Q: What does rev-vdW-DF2 give for AlH(N(CH3)2)2 adsorbed on Al-terminated Al3Ti(110) (remark: this method missed its lab check)?
A: The adsorption energy (negative values indicate binding) is -2.81 eV and the formation energy relative to Al(s), CH4(g), NH3(g) and H2(g) is 0.84 eV.

Q: What does RPBE//rev-vdW-DF2 give for adsorbed MoCl5 on Si-terminated Mo3Si(110) (remark: the same calculation in rev-vdW-DF2 missed its lab check)?
A: The adsorption energy (negative values indicate binding) is -2.01 eV and the formation energy relative to Mo(s), HCl(g) and H2(g) is -2.50 eV.

Q: What does RPBE-D3//r2SCAN+rVV10 give for EtSH adsorbed on amorphous Al2O3 with 7.2 F per nm² (coverage 0.90 per nm², intact) (remark: not checked against measurements; one small patch, and a learned potential made the glass; the surface is metastable, as it has a lower form; a bond of the surface opens)?
A: The E_ads (negative for stable adsorption) is -1.25 eV.

Task: estimate the RPBE//rev-vdW-DF2 result for SiH3I adsorbed on Ni-terminated δ-Ni2Si(100) (axes b < a < c) (remark: the same calculation in rev-vdW-DF2 missed its lab check).
Answer: adsorption energy (negative values indicate binding) -1.38 eV and energy of formation from SiH4(g), HI(g) and H2(g) -2.00 eV

Task: estimate the ωB97M-V//r2SCAN+rVV10 result for CHF3 adsorbed on hydroxylated α-cristobalite SiO2(101) with 4.9 single Si–OH groups per nm² (0.61 intact molecules per nm²) (remark: the same calculation in r2SCAN+rVV10 missed its lab check).
Answer: E_ads (negative for stable adsorption) -0.31 eV

Task: estimate the r2SCAN+rVV10 result for dicobalt hexacarbonyl tert-butylacetylene adsorbed on bare Si(100), with buckled dimers (p(2×2)) (0.42 intact molecules per nm²) (remark: this method missed its lab check; partly dissociated, with a bond stretched by over 18%).
Answer: E_ads (negative for stable adsorption) -2.45 eV

Q: What does r2SCAN+rVV10 give for the SiCl4/GaN(10-10) adsorption system with a bare substrate (1.01 intact molecules per nm²) (remark: not checked against measurements; at best metastable, as a reacted form is lower in r2SCAN+rVV10)?
A: The E_ads (negative for stable adsorption) is -0.65 eV.

Q: What does RPA@PBEsol//r2SCAN+rVV10 give for SiMe3Cl adsorbed on Ru(0001), with a quarter layer of O in hcp hollows (2×2) (0.99 intact molecules per nm²) (remark: not checked against measurements; at best metastable, as a reacted form is lower in r2SCAN+rVV10)?
A: The E_ads (negative for stable adsorption) is -0.75 eV.